DFT results

Compound & Symmetry & System & Method & Result \\
\hline
UBiTe & P4/nmm & - & DFT-r2SCAN & density of states within about 0.4 eV of the Fermi level 0.917 states/eV per atom; spin polarisation near the Fermi level 84.02 %; largest spin moment on one atom 2.752 μB \\
trigonal niobium germanide Nb$_{10}$Ge$_7$ & P-31m & neutral germanium-site vacancy (VGe) (6-fold site), supercell size: 34 atoms & DFT-PBEsol & density of states within about 0.4 eV of the Fermi level 0.636 states/eV per atom \\
tetragonal TiIr$_2$Ga intermetallic & P4/mmm & - & r²SCAN-L & density of states within about 0.4 eV of the Fermi level 0.533 states/eV per atom \\
LaGaAl & P63/mmc & - & HSE12s & density of states within about 0.4 eV of the Fermi level 0.471 states/eV per atom \\